Simulation summary

At the HSE06-D3(BJ)//r2SCAN+rVV10 with a CCSD(T) cluster correction level, the reaction O-H* + SiH3Cl → O-SiH3* + HCl (first ligand exchange) on hydroxylated α-cristobalite SiO2(101) (single silanols, 4.9 OH/nm²) (cell area 1.63 nm²) (remark: not checked against measurements) shows an E_ads before reaction (negative = bound) of -0.41 eV, an overall reaction energy ΔE (isolated reactants → isolated products) of -0.18 eV, an E(adsorbed products before desorption) − E(separated reactants) of -0.44 eV and a ΔE for desorption of the volatile product of 0.26 eV.